Simulation summary

Compound & Case & Theory & Remark & Result \\
\hline
reaction Ru(acac)* + O* → Ru(CH3C(O)CHC(CH2)O)* + OH* on Ru(10-11) & acac: acetylacetonate & harmonic transition-state theory on RPBE//rev-vdW-DF2 & close to its periodic image, so may depend on the cell's size; the barrier may be too low, as DFT didn't follow the whole path & 200 °C forward rate constant per site at unit coverages, log10(k/s⁻¹) 1.6; 300 °C forward rate constant per site at unit coverages, log10(k/s⁻¹) 3.5; 400 °C forward rate constant per site at unit coverages, log10(k/s⁻¹) 4.9 \\
the reaction Ti(NH)I3* → Ti(HI)NI2* on N/Ti-terminated TiN(100) & - & harmonic transition-state theory on optB88-vdW//rev-vdW-DF2 & the same calculation in rev-vdW-DF2 missed its lab check on barriers & 200 °C forward rate constant, log10(k/s⁻¹) -12.2; 300 °C forward rate constant, log10(k/s⁻¹) -7.7; 400 °C forward rate constant, log10(k/s⁻¹) -4.5 \\
loss of one H atom from adsorbed NHCHCHN to the Al/Ni-terminated NiAl(110) surface, leaving NCHCHN* and H* & - & harmonic transition-state theory on r2SCAN+rVV10//rev-vdW-DF2 & the same calculation in rev-vdW-DF2 missed its lab check on barriers & 200 °C forward rate constant, log10(k/s⁻¹) 3.4; 300 °C forward rate constant, log10(k/s⁻¹) 5.0; 400 °C forward rate constant, log10(k/s⁻¹) 6.2; log10 k_b (s⁻¹ per site, unit coverages) at 300 °C 2.3 \\
Ta(CH3O)2(NH)* decomposition to Ta(CH3O)2* and NH* over the N-terminated (10-11) facet of epsilon-TaN & - & harmonic transition-state theory on r2SCAN+rVV10//rev-vdW-DF2 & the same calculation in rev-vdW-DF2 missed its lab check on barriers & 200 °C forward rate constant, log10(k/s⁻¹) 1.9; 300 °C forward rate constant, log10(k/s⁻¹) 3.9; 400 °C forward rate constant, log10(k/s⁻¹) 5.3; log10 k_b (s⁻¹ per site, unit coverages) at 300 °C 7.2 \\